1. Mo3MnSi8 (C2/m): DFT-r2SCAN magnetic moment 0.00 μB/atom
2. CuCrO$_4$ (copper chromate) (Cmcm, No. 63): r2SCAN+U+rVV10 magnetic moment 0.00 μB/atom
3. MgZn$_9$In$_2$Te$_{12}$ (R3m, No. 160): DFT-r2SCAN magnetic moment 0.00 μB/atom
4. Hg2TeSe (Pmn21): r2SCAN+rVV10 magnetic moment 0.00 μB/atom